First-principles data

tetragonal Ti4NiAg [P4/mmm], +2% biaxial strain in the (110) plane
functional: rev-vdW-DF2
computed bandgap energy: 0.00 eV

monoclinic C14H14I6Sn [Cc], at 3 GPa
functional: SG4
remark: doubtful: the gap is so narrow that the bands may be inverted
direction-averaged hole mass m_h (harmonic mean): 0.702 m₀

tetragonal In2GaSbAs4 [I-42m], on the lattice of In2GaAlAs4
functional: HSE06
computed bandgap energy: 0.00 eV

tetragonal Sr4Zn [I4/mmm], -1.2% biaxial strain in the (100) plane
functional: BEEF-vdW
volume: 44.2 Å³/atom